First-principles data

Formula & Symmetry & Method & Formation energy per atom [eV per atom] & measured \\
\hline
As2 Ba1 Ir2 & P3$_2$21 & r²SCAN+rVV10 & -0.7 & - \\
Fe3 O8 V2 & R$\bar{3}$m & r²SCAN & -2.0 & - \\
Br4 I1 La1 Rb2 & R$\bar{3}$m & HSEsol & -2.0 & - \\
Rh7 Sc8 & Pm$\bar{3}$m & PBE & -0.9 & - \\
LaFeNi8Ga4 & I4/mcm & r²SCAN & -0.4 & - \\
Ga1 Tc2 V1 & Fm$\bar{3}$m & r²SCAN & -0.3 & - \\
cadmium titanate (CdTiO$_3$) & P2$_1$/c & r²SCAN & -2.5 & CdTiO3 (hexagonal, R-3): formation enthalpy -1186.6 kJ/mol (298 K) \\
Ni3 P2 Si1 Ti3 & P$\bar{6}$2m & r²SCAN & -1.0 & - \\
vanadium diantimonide (VSb$_2$) & I4/mcm & LDA & -0.1 & - \\
ordered Cs$_{0.5}$Na$_{0.5}$Cu$_3$S$_2$ & P$\bar{1}$ & r²SCAN & -0.5 & - \\
Ba1 O6 Pb1 Zr2 & P4/mmm & r²SCAN & -3.1 & - \\
ordered HoOBr$_{0.6}$Cl$_{0.4}$ & C2/m & r²SCAN+rVV10 & -3.4 & - \\
B1 Be1 Co1 & P4/nmm & PBE & -0.3 & - \\
half-Heusler LiInGe & - & r²SCAN & -0.3 & - \\
C1 Cr2 F2 & P$\bar{3}$m1 & r²SCAN+rVV10 & -1.6 & - \\
Rb2Ni2Br3Cl3 & P63/mmc & r²SCAN+rVV10 & -1.4 & - \\
Ga1 In1 Te4 Zn1 & I$\bar{4}$ & r²SCAN & -0.5 & - \\
Cl6 Fr1 Ta1 & P6$_3$mc & HSEsol & -1.7 & - \\
Cs2 S4 Zn3 & Ibam & r²SCAN+rVV10 & -1.2 & - \\
AuGaTe2 & Ibam & r²SCAN & -0.3 & - \\
CH$_4$O$_2$Se & P$\bar{1}$ & r²SCAN+rVV10 & -0.5 & - \\
KIrTe2 & R-3m & PBE & -0.5 & - \\
Ba1 Ni1 O2 & I$\bar{4}$2d & r²SCAN+U & -1.9 & - \\
As4 Ba1 K1 Mn4 & P4/mmm & r²SCAN & -0.8 & - \\
tetragonal BiOI & P4/nmm & r²SCANh & -1.0 & - \\
Cu2 Mo1 Te4 & I$\bar{4}$2m & r²SCAN+rVV10 & -0.1 & - \\
Cr1 In1 Se2 & Fd$\bar{3}$m & r²SCAN & -0.6 & - \\
SrPd3O4 & Pm-3n & PBE & -1.1 & - \\
Eu1 La1 N1 O1 & P4/mmm & r²SCAN & -2.3 & - \\
I4 Na4 S1 Sr1 & Pmmn & r²SCAN & -1.6 & - \\
Cu3 S2 Se2 Ta1 & Cmm2 & PBE & -0.6 & - \\
B1 Ba2 O6 Ru1 & R$\bar{3}$m & r²SCAN & -2.4 & - \\